Computed values

Task: estimate the AM05 result for Ru$_{3}$HgB (Pm-3m, No. 221).
Answer: density of states within about 0.4 eV of the Fermi energy 1.288 states/eV per atom, DOS spin polarization near E$_{F}$ -5.10 % and highest spin moment of any atom 0.180 μ_B

Q: What does r2SCAN+rVV10 give for Si$_{2}$GeSn (Pmma, No. 51)?
A: The density of states within about 0.4 eV of the Fermi energy is 0.096 states/eV per atom.

Q: What does DFT-r2SCAN give for a B atom occupying a N lattice site in TaNbN$_{2}$ (P-6, No. 174) (1 out of 18)?
A: The density of states within about 0.4 eV of the Fermi energy is 0.118 states/eV per atom.

Q: What does DFT (LDA) give for PdIn$_{4}$ (Ccce, No. 68)?
A: The density of states within about 0.4 eV of the Fermi energy is 0.493 states/eV per atom.

Q: What does DFT-PBE give for a neutral vacancy on the In sublattice (next to 3 C and 1 O) in In$_{2}$CO (P3m1, No. 156) (supercell size: 36 atoms) (remark: doubtful: the average over energy may be far from the value at the Fermi level itself, and can even change the other way)?
A: The density of states within about 0.4 eV of the Fermi energy is 0.202 states/eV per atom.

Q: What does GFN1-xTB (tight binding) give for SnGe$_{7}$C$_{4}$ (P3m1, No. 156)?
A: The density of states within about 0.4 eV of the Fermi energy is 0.104 states/eV per atom.

Q: What does DFT-PBEsol give for In$_{3}$NAs$_{2}$ (P3m1, No. 156)?
A: The density of states within about 0.4 eV of the Fermi energy is 0.136 states/eV per atom.

Q: What does DFT (LDA) give for A15 Mo$_{3}$Ga?
A: The density of states within about 0.4 eV of the Fermi energy is 0.464 states/eV per atom.